DFT results

Cd4MnPd5 [P4/mmm, no. 123], ferromagnetic order
functional: r2SCAN
net moment: 0.44 μB per atom

GeO10Sc4Si [I-4m2, no. 119]
functional: HSE06+BSE
refractive index at 589 nm with excitons: 1.954

Fe10V2Y [Immm, no. 71]
functional: PBE
largest spin moment on one atom: 2.380 μB
measured: Fe10V2Y (ThMn12 type, I4/mmm): ordered moment = 1.52 μB (for Fe, 4.2 K, 8f site, neutron diffraction)

OsMn2Al3 [P4/mmm]
functional: PBEsol
remark: doubtful
magnetocrystalline anisotropy (positive for an easy axis): -0.333 meV/atom
magnetocrystalline anisotropy per volume (positive for an easy axis): -4.133 MJ/m³

CuGaNiPt [P4/nmm, no. 129]
functional: MACE-MPA-0 (machine-learned potential)
remark: without LO-TO splitting
top optical phonon: 218 cm⁻¹

Al5Mn2Mo [I4/mmm, no. 139], -4.5% strain along [100], no Poisson relaxation
functional: r2SCAN
net moment: 0.62 μB per atom

EuPd2Si2 [P4/nmm, no. 129]
functional: HSEsol
volume: 17.6 Å³ per atom

AuBaMg [P-62m, no. 189], uniaxial strain ∥ [11-20]: +3%
functional: LDA
remark: doubtful: the cells may differ in a second way, such as a distortion that only some of them made, so their differences needn't come from the stated change
density of states within about 0.2 eV of the Fermi level: 0.743 states/eV per atom

tetragonal RuTa, +1% biaxial strain parallel to (100), zero out-of-plane strain
functional: HSE06
calculated band gap: 0.00 eV

CdCu2HfSe4 [I-42m, no. 121], uniaxial strain ∥ [001]: -1%
functional: PBEsol
volume: 23.7 Å³ per atom

Pd2Se3 [R-3m, no. 166]
functional: optB88-vdW
calculated band gap: 0.00 eV

AlIr2Sc2 [Immm, no. 71]
functional: PET-OMat-S (machine-learned potential)
lowest optical phonon at the zone centre (negative if imaginary): 99.49 cm⁻¹

Zr2FeSi3 [P63/mmc]
functional: r2SCAN
elastic constant C33: 371.8 GPa
elastic constant C44: 117.0 GPa
Poisson's ratio (Hill average): 0.244
longitudinal speed of sound in a polycrystal: 7.231 km/s
transverse speed of sound in a polycrystal: 4.208 km/s
elastic Debye temperature: 570.0 K

CoHfMnRh [F-43m, no. 216]
functional: r2SCAN
energy of formation: -0.59 eV per atom

Nb3Cr [P63/mmc]
functional: HSE06
calculated band gap: 0.00 eV

ZrTiO4 [I-4m2]
functional: SG4
volume: 12.8 Å³ per atom